SnIn₂S (P1) by DFT (r2SCAN) → enthalpy of formation -0.25 eV atom⁻¹
Al₄Ga₂P₅As (P3m1) by DFT (r2SCAN) → enthalpy of formation -0.65 eV atom⁻¹
CaGe2O5 (P-1) by SevenNet-0 (machine-learned potential) → enthalpy of formation -2.12 eV atom⁻¹
Mn3Pd7 (C2/m), spins ferromagnetic by DFT (PBEsol) → enthalpy of formation -0.19 eV atom⁻¹